First-principles data

1. Cr3SnGe2 (space group P6/mmm): TM atomic volume 16 A^3/atom
2. HfSe2 (space group R-3m), biaxially strained by +1.5% in the (0001) plane: HSE06+D3 atomic volume 27 A^3/atom
3. Au7Sn (space group Fm-3m): r2SCAN-L atomic volume 19 A^3/atom
4. Au3Sr2BaO6 (space group C2/m): HSE06 hybrid DFT atomic volume 21 A^3/atom
5. ordered PbCdS1.5Te0.5 (space group Pm), uniaxially strained by +3% along [010]: r2SCAN meta-GGA atomic volume 31 A^3/atom
6. luzonite-type In0.25Ga0.75N, uniaxially strained by +2% along [110]: r2SCAN meta-GGA atomic volume 13 A^3/atom
7. AlMnO3 (space group R-3): SOGGA (remark: not the ground state) atomic volume 9 A^3/atom
8. AuNiMg2 (space group Fm-3m): HSE06 hybrid DFT atomic volume 16 A^3/atom